- monoclinic ZrO2 in P21/c, Nb on Zr's site next to Si on Zr's site, charge 0, spin 1/2, about C1 symmetry, nucleus: Nb with 7 O at 2.00 to 2.51 Å, part of the defect and with the most spin: PBEsol on HSE06 geometries (remark: transition-metal guests' couplings missed their lab check; much of the isotropic part may be the PAW potential's error; the PAW potential put a test molecule's isotropic part far off; the orbital term is left out, and may be large) isotropic hyperfine parameter a(⁹³Nb) -127 MHz